Formula & Symmetry & Case & Method & Result \\
\hline
SiO2 & P6222 & +1% uniaxial strain along [0001] & non-SCC DFTB (tight binding) & lowest zone-centre optic mode frequency (negative when imaginary) -45.97 1/cm \\
ordered Sc0.25Al0.75N & Pm-3m & uniaxial [110] strain of +3%, laterally clamped & DFT-PBEsol & lowest zone-centre optic mode frequency (negative when imaginary) 222.9 1/cm; mean high-frequency relative permittivity 6.753 \\
HfZr2SiO8 & R-3m & - & MACE-MPA-0 (machine-learned potential) & lowest zone-centre optic mode frequency (negative when imaginary) -298.0 1/cm \\
ZrCoSi4 & Amm2 & - & PET-OMat-S (machine-learned potential) & lowest zone-centre optic mode frequency (negative when imaginary) -32.31 1/cm \\